{"compound": "AsS", "space_group": "P6₃mc", "method": "DFT-r2SCAN", "remark": "doubtful: it includes the strain energy of another functional's geometry", "energy relative to the C2/c structure [meV/atom]": 612.5}